Q: What does PBE give for HfTa2Nb2C5 (space group No. 166) (-1.5% (0001) biaxial strain)?
A: The lattice parameter a is 3.143 Å, the lattice constant c is 39.44 Å, the D_calc is 11.61 g/cm^3, the mean nearest-neighbour (NN) spacing is 2.230 Å, the shortest Hf nearest-neighbour distance is 2.279 Å and the largest Hf–ligand distance in the first coordination shell is 2.279 Å.

Q: What does MACE-MPA-0 (machine-learned potential) give for CdZnSiO4 (space group Imma)?
A: The lowest zone-center optical phonon frequency (negative if imaginary) is -55.62 cm⁻¹.